Computed values

r²SCAN+rVV10 gives an MFM capacitor at V = 0 (film: Pca21 Hf0.5Zr0.5O2 (001), both electrodes: IrO2 (100) with O termination) (8 cation planes thick, ordered alloy, rutile IrO2 strained to fit the film, abrupt single-domain model, polarization counted from cubic fluorite, with 1/2 O added for each outermost cation at its top interface, polarized toward the top interface, reached by spontaneous reversal from the opposite polarity, at the interface that the polarization points toward) (remark: not checked against measurements; the film reconstructed here) a number of film-to-electrode O–O contacts, normalised by interface area of 2.5 per nm², a shortest interatomic distance between oxygen in the film and oxygen in the electrode of 1.49 Å, an O–O distance averaged over contacts spanning the film–electrode interface of 1.49 Å, an area-normalised count of contacts from film oxygen to electrode iridium of 7.6 per nm², a shortest O(film)–Ir(electrode) distance of 1.88 Å and a mean interfacial bond length between film O and electrode Ir of 1.99 Å.